Simulation summary

monoclinic HfO2 (space group P21/c), N on O's site next to Ti on Hf's site, charge +2, spin 1/2, on the O site with 3 Hf at a mean 2.08 Å, about C1 symmetry, nucleus: Ti with 6 O at 1.92 to 2.26 Å and 1 N at 2.01 Å, part of the defect, 2.01 Å from the atom with the most spin; HSE06 (remark: transition-metal guests' couplings missed their lab check; the orbital term is left out, and may be large); ⁴⁷Ti anisotropic hyperfine coupling b (A∥ = a + 2b): -0.45 MHz